Formula, Space group, Theory, Density [g/cm³], Mean distance to the nearest neighbour [Å], Lattice constant a [Å], Lattice constant c [Å], Mean distance from the Ni site to its 12 nearest neighbours [Å]
CoNi, P63/mmc, DFT-r2SCAN, 9.232, 2.453, 2.453, 8.120, 2.464